formula & case & method & remark & result \\
\hline
amorphous In-Ga-Zn-O (In:Ga:Zn = 3:2:1) & O atom (bonded to 1 In and 2 Ga; 3.55 Å from the defect) at interstitial H (charge +1; as a hydroxyl; nearest metals Ga at 2.2 Å, Ga at 2.4 Å, Zn at 2.5 Å, In at 3.0 Å and In at 3.0 Å) & LAK on r2SCAN geometries & such values missed their lab check; a learned potential made the glass & ¹⁷O quadrupolar coupling constant C_Q 5.61 MHz \\
amorphous oxide of In and Ga in the atomic ratio 1:5 & O atom (bonded to 3 Ga; to 2 Ga without the defect; 3.96 Å from the defect) at an O vacancy holding one H (charge +1; as H on metal; the missing O was bonded to 3 Ga; nearest metals Ga at 1.8 Å, Ga at 2.0 Å, Ga at 2.1 Å, Ga at 3.1 Å and Ga at 3.6 Å) & HSE06 on r2SCAN geometries & such values missed their lab check; a learned potential made the glass & ¹⁷O quadrupolar coupling constant C_Q 6.27 MHz \\
amorphous In-Ga-Zn-O (In:Ga:Zn = 3:1:1) & O atom (bonded to 2 In and 1 Ga; 3.56 Å from the defect) at an O vacancy (charge +2; the missing O was bonded to 3 In and 1 Zn; nearest metals In at 2.5 Å, In at 2.6 Å, Zn at 2.7 Å, In at 2.9 Å and In at 3.4 Å) & r2SCAN & such values missed their lab check; a learned potential made the glass & ¹⁷O quadrupolar coupling constant C_Q 6.21 MHz; electric-field-gradient (EFG) asymmetry η 0.30 \\
amorphous InGaZnO4 of low density (5.53 g/cm³) & O atom (bonded to 1 In, 1 Ga and 1 Zn; 3.83 Å from the defect) at interstitial H (charge +1; as a hydroxyl; nearest metals In at 2.5 Å, In at 2.6 Å, Ga at 2.9 Å, In at 3.2 Å and In at 3.5 Å) & HSE06 on r2SCAN geometries & such values missed their lab check; a learned potential made the glass & ¹⁷O quadrupolar coupling constant C_Q 5.94 MHz \\